Computed values

Q: What does r2SCAN+rVV10 shifted to the HSE06 gap give for C<sub>18</sub>H<sub>18</sub>GeSn (P-1, triclinic)?
A: The refractive index at 589 nm (at 45° from b) is 1.79, the refractive index at 589 nm (at 25° from a) is 1.86 and the refractive index at 589 nm (another way at 45° from b) is 1.94.

Q: What does r²SCAN give for MgIn<sub>4</sub>Ga<sub>4</sub> (I4/mmm, tetragonal)?
A: The colour CIELAB (L*) is 96, the colour CIELAB (a*) is 0.00, the colour CIELAB (b*) is 0.00 and the colour CIELAB (C*) is 0.00.

Q: What does r2SCAN+rVV10 give for Pb<sub>3</sub>SnTe<sub>4</sub> (P4/mmm, tetragonal)?
A: The electron density of states mass is 0.38 m_e, the effective density of conduction states at 300 K is 5.8e+18 per cm³, the distance to the next conduction band is 0.00 eV, the hole mass is 0.099 m_e, the hole density of states mass is 0.15 m_e and the effective density of valence states at 300 K is 1.4e+18 per cm³.

Task: estimate the HSE result for ordered Rb<sub>0.5</sub>K<sub>1.5</sub>S (P-4m2, tetragonal).
Answer: calculated least direct gap 3.24 eV and calculated band gap with spin-orbit coupling 3.16 eV